{"compound": "Cs4O5At", "space_group": "I4, no. 79", "system": "oxygen-site nitrogen (site 2 of 2), site fraction 1/15", "method": "DFT (PBEsol)", "electronic DOS in a window of about ±0.4 eV centered on the Fermi energy [states/eV per atom]": 0.267}
{"compound": "Ga7PAs2Sb4", "space_group": "Imm2", "method": "CAM-B3LYP", "theoretical largest eigenvalue gap in the neighborhood of the Fermi level [eV]": 2.975, "theoretical HOMO-LUMO gap [eV]": 2.975}
{"compound": "In3RhCa2(10-10) slab", "space_group": "P6_3/mmc, no. 194", "system": "slab thickness = 10.2 Å", "method": "PET-OMat-S (machine-learned potential)", "surface energy σ [J m-2]": 0.59}
{"compound": "Ru2NiAgAl6", "space_group": "C2", "system": "Si substituting for Al (site 4 of 6), 1 in 18", "method": "r2SCAN+SOC", "electronic DOS in a window of about ±0.4 eV centered on the Fermi energy [states/eV per atom]": 0.262}
{"compound": "Ru4SeCl9Br2", "space_group": "P1", "system": "middle pair", "method": "rev-vdW-DF2", "electronic DOS in a window of about ±0.4 eV centered on the Fermi energy [states/eV per atom]": 0.688}
{"compound": "PdTl2Br2Cl4", "space_group": "I4/mmm", "system": "(101) surface, 11.3 Å film", "method": "r2SCAN+rVV10", "ionization energy [eV]": 7.03}
{"compound": "Bi3ScO6", "space_group": "P2_1/c, no. 14", "method": "DFT (r2SCAN)", "hole effective mass (harmonic mean over directions) [mₑ]": 0.973}
{"compound": "Ga2InSb3(110) slab", "space_group": "Cmc2_1, no. 36", "system": "slab thickness = 8.6 Å", "method": "HISS+SOC", "theoretical band gap E_g [eV]": 1.45}
{"compound": "GaNa3I4(100) slab", "space_group": "I4/mmm, no. 139", "system": "slab thickness = 16.0 Å", "method": "BEEF-vdW", "remark": "doubtful: it includes the strain energy of another functional's geometry", "surface energy σ [J m-2]": 0.14}
{"compound": "AlIn4Mg5(101) slab", "space_group": "P4/mmm, no. 123", "system": "slab thickness = 9.4 Å", "method": "MS-PBEl", "work function [eV]": 3.77}
{"compound": "In5P4Sb", "system": "film, in (010) orientation,, ~11 Å slab cut parallel to {110} of the cubic parent structure, with As occupying the outermost P sites", "method": "hybrid DFT (HSE06)", "electron affinity χ [eV]": 3.90}
{"compound": "AgCuCd2Ti8", "space_group": "Pmm2, no. 25", "method": "DFT (r2SCAN)", "E_f [eV atom⁻¹]": -0.05}